## RbK2TbV2O8 (P-3m1), (0001) surface, ending in half a plane of Rb over O
r2SCAN meta-GGA results
γ_surf: 0.40 J/m^2

## TiNbIr2 (P4/mmm), (100)-oriented surface, outermost layer a half-occupied layer of Ir, subsurface TiNb
r2SCAN meta-GGA results
γ_surf: 2.65 J/m^2

## Sr4BiAsO (I4mm), (110) surface, ending in half a plane of Sr over Sr2BiAsO
r²SCAN+rVV10 results
γ_surf: 0.73 J/m^2

## neodymium tetraboride (P4/mbm), (100)-oriented surface, outermost layer NdB, subsurface B
r2SCAN meta-GGA results
γ_surf: 2.42 J/m^2

## LaAg8Al4 (I4/mmm), (110)-oriented surface, outermost layer a half-occupied layer of Al, subsurface 2 Ag
r2SCAN meta-GGA results
γ_surf: 1.20 J/m^2

## MnNb3S6 (P6322), (0001)-oriented surface, outermost layer a half-occupied layer of Mn, subsurface 3 S
r2SCAN meta-GGA results
γ_surf: 0.61 J/m^2

## BaAu2Sb2 (P21/m), (11-2) surface, ending in Au over Sb
r²SCAN+rVV10 results
γ_surf: 0.65 J/m^2

## TaNiS5 (Cmcm), (010)-oriented surface, outermost layer S, subsurface 4 S
r²SCAN+rVV10 results
γ_surf: 0.17 J/m^2

## ordered Ba0.8Ca0.2S (R-3m), (10-17)-oriented surface, outermost layer a half-occupied layer of Ca, subsurface S
r²SCAN+rVV10 results
γ_surf: 0.61 J/m^2

## Y6TeO12 (R-3), (21-34)-oriented surface, outermost layer Y2O3, subsurface Y2TeO6
r2SCAN meta-GGA results
γ_surf: 1.42 J/m^2

## Ni2CuAl (P4/mmm), (111)-oriented surface, outermost layer Ni2CuAl, subsurface Ni2CuAl
r2SCAN meta-GGA results
γ_surf: 2.02 J/m^2

## ZnBeSe2 (P-4m2), (001)-oriented surface, outermost layer a half-occupied layer of Zn, subsurface Se
r2SCAN meta-GGA results
γ_surf: 0.80 J/m^2